Computed values

cubic Pt (space group Fm-3m), kink in the A-type step on the (111) surface, average over 10-fold coordinated Pt atoms (neighbors within 3.32 Å) on unreconstructed vicinal (15 13 23) with 9.1 Å wide terraces and 12.5 Å between kinks; DFT-PBEsol; mean bond strain with respect to the bulk crystal 0.7 %